- Cs3Au2Cl3IBr in I-4m2: B1WC calculated band gap 1.44 eV
- LiNbS2 in P-6m2: r²SCANh+SOC calculated band gap 0.97 eV
- CoV in Pm-3m, uniaxially strained by +1% along [110], zero transverse strain: GGA-PBEsol calculated band gap 0.00 eV
- Cu2CdSnTe4 in I-42m, +2% axial strain in the [110] direction: HSE06 calculated band gap 0.61 eV
- In7P6Sb in Cm: evGW0@r²SCAN calculated band gap 0.83 eV
- Hf2NbVN4 in Cm: PBEsol+DMFT calculated band gap 0.00 eV
- wurtzite magnesium telluride in P63mc, -4.5% axial strain in the [11-20] direction: r²SCAN0 calculated band gap 4.23 eV; vs measured: unstrained MgTe (β, wurtzite, P63mc): band gap 3.49 eV (direct)
- Rb2InBiCl6 in Fm-3m: M06-2X calculated band gap 3.79 eV